Simulation summary

Calculations on the etch step *GaCl2 + HCl(g) → *GaCl2-Cl + H (on 1 N), where Cl is shared with Ga and Ga (HCl splitting its H-Cl bond) on Cl-covered GaN(0001) having three Cl atoms for each four uppermost Ga (in-plane supercell area: 1.05 nm2) with r²SCAN+rVV10 (remark: the polar slab has an unscreened field; the saddle covers only a later part of the step) yield a r(Ga-Cl) at the TS, bond formed of 2.60 angstrom, a Cl-H separation at the saddle point (bond broken in the reaction) of 1.51 angstrom and a lower bound on the magnitude of the transition-state imaginary frequency of 933 cm-1. Calculations on the etch step *GaCl + HCl(g) → *GaCl-Cl + H (on 1 As), where Cl is shared with Ga (HCl splitting its H-Cl bond; once the site has reacted with 1 HCl) on bare GaAs(110) slab (lateral cell size: 1.35 nm²) with r²SCAN+rVV10 (remark: the molecule first splits at other atoms; the saddle covers only a later part of the step) yield a Ga-Cl distance at the transition state (a bond that the reaction forms) of 2.84 Å and a scissile Cl–H bond length in the transition structure of 3.03 angstrom.